Calculated properties

Gd6MgSb2 [#189]; DFT-PBE; net magnetization 5.35 μB per atom
Ti3SnB [#221]; DFT-PBE; net magnetization 0.00 μB per atom
CuPN2 [I-42d]; r2SCANh; net magnetization 0.00 μB per atom
YZnGa [#186]; DFT (r2SCAN); net magnetization 0.00 μB per atom
Ba3P14 [P-4m2]; r2SCAN+rVV10; net magnetization 0.00 μB per atom
sodium fluoride [#160]; hybrid DFT (HSE06); net magnetization 0.00 μB per atom
Mg3Au [#82]; DFT (r2SCAN); net magnetization 0.00 μB per atom
Na2ZrGe2O7 [#2]; DFT (r2SCAN); net magnetization 0.00 μB per atom
ordered Sr0.75Ca0.25O [#221]; DFT (r2SCAN); net magnetization 0.00 μB per atom
aluminum thiophosphate [#137]; r2SCAN+rVV10; net magnetization 0.00 μB per atom
HoPt2Ge2 [#139]; DFT-PBE (remark: 4f moments left out); net magnetization 0.00 μB per atom
La7Ir3 [#186]; DFT (r2SCAN); net magnetization 0.00 μB per atom
Y2SeS [R-3m]; DFT-PBE; net magnetization 0.00 μB per atom
Sr2ZrSiO6 [#225]; DFT (r2SCAN); net magnetization 0.00 μB per atom
LiBO [Pnma]; DFT-PBE; net magnetization 0.00 μB per atom
LaAgCdAs2 [#156]; r2SCAN+rVV10; net magnetization 0.00 μB per atom
Pt5ZnP [#123]; DFT (r2SCAN); net magnetization 0.00 μB per atom
Mn2Sn [#194]; DFT (r2SCAN); net magnetization 0.00 μB per atom; vs observed: saturation moment per atom = 0.9 μB
MnPd2F6 [#60]; r2SCAN+U; net magnetization 0.00 μB per atom
CuFe4CrO8 [C2/m]; r2SCAN+U; net magnetization 0.21 μB per atom
NiOsAl2 [Fm-3m]; DFT (r2SCAN); net magnetization 0.00 μB per atom
Li2ZnO2 [P-4m2]; DFT (r2SCAN); net magnetization 0.00 μB per atom
Na2UTiO6 [#14]; DFT (r2SCAN); net magnetization 0.00 μB per atom
CrMoF6 [#148]; r2SCAN+U; net magnetization 0.00 μB per atom
LiAgCrF6 [C2]; r2SCAN+U; net magnetization 0.22 μB per atom
TlLu6Sc5O18 [#6]; hybrid DFT (HSE06); net magnetization 0.00 μB per atom
LiScGe2O6 [#31]; DFT (r2SCAN); net magnetization 0.00 μB per atom
PbW3O9 [Amm2]; DFT (r2SCAN); net magnetization 0.00 μB per atom
CuGaCl4 [#112]; DFT (r2SCAN); net magnetization 0.00 μB per atom
ordered Mg0.25Zn0.75S [#121]; r2SCANh; net magnetization 0.00 μB per atom
Ta3W2Si3 [#193]; DFT-PBE; net magnetization 0.00 μB per atom
TaTcP [Pnma]; DFT (r2SCAN); net magnetization 0.00 μB per atom